Calculated properties

Calculations on a substitutional S impurity at the O site in LiFeC₂O₆ (space group #148) (1 out of 24) with PBEsol+DMFT (remark: not the ground state) yield a largest long-lived d-shell local moment in the paramagnetic state of 4.744 Bohr magnetons and a maximum instantaneous local moment of a d shell of 4.768 Bohr magnetons.